Calculated properties

Formula & Case & Functional & Remark & Segregation energy from a substitutional site in bulk Ru (negative if bound) [eV] \\
\hline
F solute at the (11$\bar{2}$1)[1$\bar{1}$00] symmetrical tilt grain boundary in hcp Ru & substitutional at a Ru site 3.5 Å from the GB plane, one solute per 0.84 nm² & r²SCAN & this method missed its lab check & -0.33 \\